crystal  symmetry  case  method  remark  result
La₂Ti₄O₁₁  P2₁, monoclinic  gap: HSE06, wavelength: 589, thickness: 500  r2SCAN with independent particles and HSE06's gap, where absorption reaches 1 per μm  by direct transitions alone, 0.06 eV above the indirect gap  photon energy at which the absorption coefficient reaches 1 μm⁻¹ 3.91 eV
CsKMgCl4  Pnma  -  DD-r2SCANH with spin-orbit coupling  -  minimum direct energy gap less the fundamental gap with the dielectric-dependent hybrid DD-r²SCANH 0.02 eV